We ran r2SCAN on an O atom (bonded to 2 In and 1 Zn; 2.99 Å from the defect) at interstitial H (charge +1; as a hydroxyl; nearest metals Ga at 2.3 Å, Zn at 2.5 Å, In at 2.6 Å, Ga at 3.0 Å and In at 3.2 Å) in amorphous indium gallium zinc oxide with an atomic ratio of In:Ga:Zn = 2:3:1 (remark: such values missed their lab check; a learned potential made the glass) and found that its NQCC C_Q for ¹⁷O is 4.55 MHz and its asymmetry parameter η of the electric field gradient tensor is 0.70. We ran HSE06 on r2SCAN geometries on an O atom (bonded to 2 In and 2 Ga; 2.78 Å from the defect) at an O vacancy holding one H (charge +1; as H on metal; the missing O was bonded to 1 In and 2 Ga; nearest metals Ga at 1.9 Å, Ga at 2.2 Å, In at 2.8 Å, In at 3.4 Å and In at 3.5 Å) in amorphous indium gallium zinc oxide with an atomic ratio of In:Ga:Zn = 3:1:1 (remark: such values missed their lab check; a learned potential made the glass) and found that its NQCC C_Q for ¹⁷O is 2.76 MHz. When an O atom (bonded to 1 Ga and 2 Zn; 3.27 Å from the defect) at an O vacancy with one H 2.1 Å away (charge -1; as H on metal; the missing O was bonded to 1 In, 1 Ga and 1 Zn; the metals nearest to the vacant site are Zn at 1.5 Å, Ga at 1.6 Å, In at 2.4 Å, Ga at 3.1 Å and Zn at 3.3 Å) in amorphous indium gallium zinc oxide with an atomic ratio of In:Ga:Zn = 1:3:2 is calculated with LAK on r2SCAN geometries (remark: such values missed their lab check; a learned potential made the glass; the structure isn't a minimum in HSE06; metals trap two of the electrons, and in HSE06 such forms are almost never as stable as charge +1; the sign means little, as η is near 1), the NQCC C_Q for ¹⁷O is 3.32 MHz. We ran HSE06 on r2SCAN geometries on an O atom (bonded to 4 In; 3.10 Å from the defect) at an O vacancy (charge +2; the missing O was bonded to 2 In and 2 Zn; nearest metals Zn at 2.0 Å, In at 2.2 Å, Zn at 2.3 Å, In at 2.4 Å and In at 3.6 Å) in amorphous In-Zn oxide (In:Zn = 2:1) (remark: such values missed their lab check; a learned potential made the glass; includes a lasting rearrangement of the glass) and found that its NQCC C_Q for ¹⁷O is 4.17 MHz. When an O atom (bonded to 2 In and 1 Ga; 3.47 Å from the defect) at interstitial H (charge -1; as a hydroxyl; nearest metals Ga at 2.5 Å, In at 2.7 Å, In at 2.9 Å, In at 2.9 Å and In at 2.9 Å) in amorphous indium gallium zinc oxide with an atomic ratio of In:Ga:Zn = 10:1:1 is calculated with HSE06 on r2SCAN geometries (remark: such values missed their lab check; a learned potential made the glass; metals trap two of the electrons, and in HSE06 such forms are almost never as stable as charge +1), the NQCC C_Q for ¹⁷O is 3.99 MHz. We ran r2SCAN with semicore states on an O atom (bonded to 3 In and 1 Ga at 2.10 to 2.29 Å) in amorphous In-Ga oxide (In:Ga = 2:1) (defect-free, quenched sample 5) (remark: such values missed their lab check; a learned potential made the glass; the sign means little, as η is near 1) and found that its NQCC C_Q for ¹⁷O is -1.92 MHz. When an O atom (bonded to 3 Ga and 1 Zn; 3.09 Å from the defect) at interstitial H (charge -1; as a hydroxyl; nearest metals Ga at 2.4 Å, Ga at 2.6 Å, Ga at 2.8 Å, Ga at 2.9 Å and Ga at 3.1 Å) in amorphous gallium-zinc oxide (2:1 Ga:Zn) is calculated with r2SCAN (remark: such values missed their lab check; a learned potential made the glass; metals trap two of the electrons), the NQCC C_Q for ¹⁷O is 3.79 MHz and the asymmetry parameter η of the electric field gradient tensor is 0.30. We ran LAK on r2SCAN geometries on an O atom (bonded to 1 In, 1 Ga and 1 Zn; 2.71 Å from the defect) at an O vacancy holding one H (charge -1; as H on metal; the missing O was bonded to 2 Ga and 1 Zn; nearest metals Ga at 1.5 Å, Ga at 1.5 Å, Zn at 2.1 Å, Zn at 3.5 Å and Zn at 3.6 Å) in amorphous indium gallium zinc oxide with an atomic ratio of In:Ga:Zn = 1:4:1 (remark: such values missed their lab check; a learned potential made the glass; metals trap two of the electrons, and in HSE06 such forms are almost never as stable as charge +1) and found that its NQCC C_Q for ¹⁷O is -4.85 MHz. We ran r2SCAN on an O atom (bonded to 4 In; 2.82 Å from the defect) at an O vacancy (charge 0; the missing O was bonded to 2 In and 1 Ga; nearest metals In at 1.6 Å, Ga at 1.6 Å, In at 2.3 Å, In at 3.2 Å and Ga at 3.5 Å) in amorphous indium-gallium oxide (3:1 In:Ga) (remark: such values missed their lab check; a learned potential made the glass) and found that its NQCC C_Q for ¹⁷O is -1.25 MHz and its asymmetry parameter η of the electric field gradient tensor is 0.70. We ran LAK on r2SCAN geometries on an O atom (bonded to 1 In, 1 Ga and 1 Zn; 3.37 Å from the defect) at an O vacancy (charge 0; the missing O was bonded to 1 In, 1 Ga and 1 Zn; nearest metals Zn at 2.1 Å, In at 2.3 Å, Ga at 2.5 Å, Ga at 2.6 Å and Zn at 3.2 Å) in amorphous indium gallium zinc oxide with an atomic ratio of In:Ga:Zn = 3:2:1 (remark: such values missed their lab check; a learned potential made the glass) and found that its NQCC C_Q for ¹⁷O is 4.63 MHz. We ran LAK on r2SCAN geometries on an O atom (bonded to 3 Ga at 1.83 to 1.87 Å) in non-crystalline Ga2O3 (quenched structure 5, no defects) (remark: such values missed their lab check; a learned potential made the glass) and found that its NQCC C_Q for ¹⁷O is 6.04 MHz. We ran HSE06 on r2SCAN geometries on an O atom (bonded to 1 Ga and 3 Zn; 3.50 Å from the defect) at interstitial H (charge -1; as a hydroxyl; nearest metals Zn at 2.2 Å, In at 2.4 Å, In at 2.6 Å, Zn at 2.7 Å and Zn at 2.8 Å) in amorphous indium gallium zinc oxide with an atomic ratio of In:Ga:Zn = 2:1:3 (remark: such values missed their lab check; a learned potential made the glass; it may ionize in a larger cell; metals trap two of the electrons, and in HSE06 such forms are almost never as stable as charge +1) and found that its NQCC C_Q for ¹⁷O is 2.18 MHz. We ran HSE06 on r2SCAN geometries on an O atom (bonded to 4 In; 3.11 Å from the defect) at two interstitial H from a split H2 (charge 0; as one H on metal and a hydroxyl; the metals nearest to either H are In at 1.7 Å, In at 2.7 Å, In at 2.8 Å, In at 2.9 Å and In at 3.2 Å) in non-crystalline In2O3 (remark: such values missed their lab check; a learned potential made the glass; includes a lasting rearrangement of the glass) and found that its NQCC C_Q for ¹⁷O is 2.89 MHz. When an O atom (bonded to 2 Ga and 1 Zn; 3.70 Å from the defect) at interstitial H (charge +1; as a hydroxyl; nearest metals Ga at 2.4 Å, Ga at 2.5 Å, Ga at 2.9 Å, Ga at 3.1 Å and Zn at 3.3 Å) in amorphous gallium-zinc oxide (5:1 Ga:Zn) is calculated with LAK on r2SCAN geometries (remark: such values missed their lab check; a learned potential made the glass), the NQCC C_Q for ¹⁷O is 4.45 MHz. When an O atom (bonded to 4 Zn at 1.99 to 2.05 Å) in amorphous indium-zinc oxide (1:5 In:Zn) (quenched structure 4, no defects) is calculated with r2SCAN with semicore states (remark: such values missed their lab check; a learned potential made the glass; the sign means little, as η is near 1), the NQCC C_Q for ¹⁷O is -1.42 MHz. We ran r2SCAN on an O atom (bonded to 1 In, 1 Ga and 1 Zn; to 1 In, 2 Ga and 1 Zn without the defect; 1.82 Å from the defect) at interstitial H (charge +1; as a hydroxyl; nearest metals Ga at 2.3 Å, Ga at 2.6 Å, In at 2.8 Å, Zn at 2.9 Å and In at 3.0 Å) in amorphous phase of InGaZnO4 (3 K/ps quench) (remark: such values missed their lab check; a learned potential made the glass; includes a lasting rearrangement of the glass) and found that its NQCC C_Q for ¹⁷O is -3.09 MHz and its asymmetry parameter η of the electric field gradient tensor is 0.61.